Simulation summary

La₆P₂TeSe₃ in C2/m by r2SCAN+rVV10 -> wavelength of the dip in reflectivity 660 nm, dip reflectivity R_dip 7 %
ZrPd₂Pt₈ in C2/m by r2SCAN meta-GGA -> real dielectric function ε_1(633 nm) -17, ε″(633 nm) 27
TbHg₃ in P6₃/mmc by r2SCAN meta-GGA -> ⟨V_Bader⟩(Tb) 17.6 Å3, ⟨V_Bader⟩(Hg) 25.3 Å3
Ni₃Pd₂Pt₃ in Pmmm by r2SCAN meta-GGA -> DOS(E_F) (with SOC) 1.23 per eV per atom
Li2ZrTiRh2Sn2 in P-4m2 by r2SCAN meta-GGA -> m_n* parallel to the (001) plane 2.5 m_0, electron effective mass m_e* along the c direction 1.8 m_0
PrTbYb₂S₆ in P2₁/m by r2SCAN+rVV10 -> ⟨V_Bader⟩(Pr) 19.1 Å3, ⟨V_Bader⟩(Tb) 16.0 Å3, ⟨V_Bader⟩(Yb) 14.4 Å3, ⟨V_Bader⟩(S) 27.9 Å3
Ti₃VRu₄ in Pmmm by r2SCAN meta-GGA (remark: metallic, and in good metals electrons carry most of the heat) -> bulk-to-shear modulus ratio 2.04, longitudinal sound velocity 6.62 km s⁻¹, shear-wave speed c_s 3.60 km s⁻¹, v_m 4.02 km s⁻¹, Debye temperature θ_D 495 K, minimum lattice thermal conductivity 1.3 W/(m·K)
ScMgPd₄Ga₂ in R-3m by r2SCAN meta-GGA -> formation enthalpy -0.79 eV per atom
La5Sc5Si6 in Amm2 by r2SCAN meta-GGA -> magnetic moment per atom 0.31 μ_B/atom
NbCo₄Au in F-43m by r2SCAN meta-GGA -> intraband plasma frequency 3.04 eV, √⟨v_F²⟩ 2.19 ×10⁵ m/s, ρ_0 × λ 12.9 ×10⁻¹⁶ Ω m², degree of spin polarization of the current -14 %
C₁₂H₁₄N₂NiO₈ in P-1 by r2SCAN+rVV10 -> electron effective mass at 16° from the c axis 2.5 m_0, effective electron mass at 17° to the a* axis 6.5 m_0, electron effective mass m* along a direction tilted 2° from the reciprocal axis b* 31 m_0
C₁₉H₁₆O₂ in P-1 by r2SCAN+rVV10 -> hull distance 193 meV/atom, atomisation energy per atom 5.21 eV per atom, density ρ 1.35 g/cm^3
InGa3N4 in Cm by r2SCAN meta-GGA -> G-modulus 91.9 GPa, modulus of elasticity 235 GPa, Poisson ratio 0.28, density ρ 6.37 g/cm^3, B 177 GPa, universal anisotropy index A^U 0.13
SnTcBr₆ in C2/m by r2SCAN+rVV10 -> minimum Tc–Br interatomic distance 2.52 angstrom, minimum Sn–Br interatomic distance 2.88 angstrom
RbSr₂CoO₄ in Cmcm by r2SCAN+U -> average spin moment per Co atom including induced moments 4 μ_B
SrPd4Sn6 in I-42m by r2SCAN meta-GGA -> occupation n_4d per Pd atom 9.4, E_F-referenced center of mass of the occupied Pd 4d partial DOS -3.75 eV, occupation n_5s per Sn atom 1.5, E_F-referenced center of mass of the occupied Sn 5s partial DOS -7.49 eV, occupation n_5p per Sn atom 2.6, E_F-referenced center of mass of the occupied Sn 5p partial DOS -3.18 eV
Ce₃EuO₄Br₄ in P4mm, 151Eu Mössbauer spectrum by r2SCAN+rVV10 -> δ(Eu) relative to EuF₃ -6.5 mm/s
Hf₃RhGe₃ in C2/m by r2SCAN meta-GGA -> mean atoms-in-molecules (AIM) charge on Hf 1.48 e, mean atoms-in-molecules (AIM) charge on Rh -1.15 e, mean atoms-in-molecules (AIM) charge on Ge -1.10 e
SnBiAs₂ in R3m by r2SCAN+rVV10 -> V/N 26.7 Å3/atom
Ba2SnTe2F2 in P-4m2 by r2SCAN+rVV10 shifted to the HSE06 gap -> calculated offset of the absorption onset above the band gap 0.41 eV, absorption threshold for vertical transitions at α = 10 μm⁻¹ 2.01 eV, direct absorption coefficient at 589 nm 16 per μm, ideal solar cell efficiency for a 0.5 μm thick absorber with direct absorption only 19.4 %
YScCTe in P-3m1 by r2SCAN meta-GGA -> imaginary part of the dielectric constant due to interband transitions at 3 eV 7.3, imaginary part of the dielectric constant due to interband transitions at 5 eV 9.2
CsLi₂CeCl₆ in R-3 by r2SCAN+U -> occupation n_5p per Cs atom 6.0, mean energy of the filled cesium 5p states measured from the valence band edge -8.05 eV, occupation n_5d per Ce atom 1.6, occupation n_4f per Ce atom 1.2, mean energy of the filled cerium 4f states measured from the valence band edge -0.24 eV, occupation n_3p per Cl atom 5.6
MgV4Ir5 in P4/mmm by r2SCAN meta-GGA -> (ρλ)_max (worst transport axis) 14.8 ×10⁻¹⁶ Ω m², degree of spin polarization of the current -1 %
SrAl₂Se₄ in Cccm by r2SCAN+rVV10 -> pressure coefficient of the band gap dE_g/dP 4.3 meV/GPa, calculated derivative of the band gap with respect to ln V -0.15 eV, B 35.5 GPa